Calculated properties

Co-Au-Cu compound CoAu₂Cu (C2/m), P = 6 GPa by PBE → DOS within ~0.2 eV of EF 0.924 states/eV per atom, degree of spin polarisation around EF -70.06 %, largest atomic spin magnetic moment 1.670 μ_B
palladium nickel silicide PdNiSi (F-43m) by LDA (VWN) → DOS within ~0.2 eV of EF 0.581 states/eV per atom, average Fermi velocity 6.949 10⁵ m/s